First-principles data

| formula | space group | system | theory | result |
|---|---|---|---|---|
| SbSe2 | C2/m, no. 12 | - | an optimally tuned hybrid with spin-orbit coupling | calculated bandgap 1.09 eV |
| LiHgAsO4 | I-4, no. 82 | neutral vacancy on the O sublattice (V_O) | r²SCAN | net moment change per monovacancy (ΔM_vac) 0.00 Bohr magnetons |